Simulation summary

When a (010) slab of TiTaO₄ (film thickness ~11 Å, plane indexed on the ordered lattice) is calculated with PBEsol, the density of states within about 0.2 eV of the Fermi energy is 0.545 states/eV per atom, the degree of spin polarisation around EF is 89.25 % and the max. atomic spin moment ms is 0.547 μB. We ran PBEsol on a PdNi₂(101̄0) slab (No. 164) (film thickness 6.7 Å) and found that its theoretical band gap is 0.00 eV.